rhombohedral Ni<sub>5</sub>AgSn<sub>2</sub> in No. 160, at a pressure of 2 GPa
functional: DFT (PBEsol)
density of states within about 0.2 eV of the Fermi level: 0.642 states/eV per atom